crystal	space group	case	method	remark	CBM effective mass [m_0]
h-boron nitride	-	+2.25% shear, axes [112̄0] and [11̄00]	optB88-vdW	-	0.55
Ruddlesden-Popper Sr2SnO4	I4/mmm	+1.2% biaxial strain in the (100) plane	DFT (PBE)	-	0.34
NaAs	P2₁2₁2₁	P = 1 GPa	DFT (PBEsol)	-	0.28
ordered Zn₀.₅Cd₀.₅Ga₂Se₄	C2	-	r2SCAN+rVV10	-	0.16
Hg2ZnTe3	C2	-	r2SCAN+SOC	-	0.24
KLaZr2O6	I-42m	+2.4% biaxial strain in the (001) plane	r2SCAN meta-GGA	-	1.28
zirconium orthogermanate	I4₁/a	-	DFT (PBEsol)	-	0.86
SnSiO4	I-4	+1% biaxial strain in the (110) plane	WC	-	0.62
La2O2Se	P-3m1	-1% uniaxial strain along [0001]	DFT (PBEsol)	-	0.84
K₂CuBiCl₆	Fm3̄m	-	r2SCAN+D3(BJ)	-	0.39
MgLa₂O₄	I4/mmm	+2.25% shear, axes [110] and [001]	r2SCAN+D4	-	0.56
LaYAl2O6	R32	+2.4% biaxial strain in the (0001) plane, other dimensions held	DFT (PBEsol)	-	1.48
HfSn₃O₈	Pmmm	+2.25% shear, axes [100] and [001]	rev-vdW-DF2	-	0.23
ordered Cd₀.₂₅Hg₀.₂₅Zn₀.₅S	Cm	-3% biaxial strain parallel to (100), zero out-of-plane strain	DFT (PBE)	-	0.13
SnCSi2O8	Imm2	-	DFT (PBEsol)	-	0.35
Na2SrSnO4	P-6m2	+1.6% uniaxial strain along [0001]	GLLB-SC	-	0.65
molybdenum(IV) telluride	-	2D sheet	PBE+SOC	-	0.53
ordered Sn₀.₇₅Ge₀.₂₅S	Cm	-	r2SCAN meta-GGA	-	0.28
ordered Hf₀.₅Ti₀.₅O₂	P4̄m2	-	PW91	doubtful	1.12
GeSn2N4	P21/m	+3.6% shear strain between [100] and [010]	r2SCAN+D3(BJ)	-	0.15
Zn₂AsBr	P2	-	GLLB-SC	doubtful	0.45
InGaScAlO₆	R3	[0001] axis strained uniaxially by +0.5%	DFT (PBEsol)	-	0.35
Pb₃Zn₂S₄Se	R3m	-	DFT (PBE)	-	0.27
ordered Mg₀.₅Zn₀.₂₅Hg₀.₂₅S₀.₂₅Te₀.₇₅	Pmm2	(001) biaxial strain, ε = +1%	r2SCAN meta-GGA	-	0.15